Computed values

## tetragonal ZnMnO2 (space group I4_1/amd, No. 141)
r2SCAN+rVV10 results
density of states N(E) averaged over approximately EF ± 0.2 eV: 0.041 states/eV per atom
spin polarisation near the Fermi level: 83.50 %
maximum local spin moment: 4.531 μ_B

## tetragonal Al5Ni3 (space group P4/mmm, No. 123), (001) in-plane biaxial strain of +2%, no out-of-plane cell relaxation
GGA-PBEsol results
remark: doubtful: the k-mesh, or the interpolation on it, may be too coarse
density of states N(E) averaged over approximately EF ± 0.2 eV: 0.319 states/eV per atom

## 1T-platinum diselenide (space group P-3m1, No. 164)
DFT-LDA results
remark: doubtful
density of states N(E) averaged over approximately EF ± 0.2 eV: 0.245 states/eV per atom
⟨vF⟩: 4.506 10⁵ m/s

## SrCaAl4Si4 (space group P2/m), -3% biaxial strain in the (001) plane
GGA-PBEsol results
remark: doubtful
density of states N(E) averaged over approximately EF ± 0.2 eV: 0.111 states/eV per atom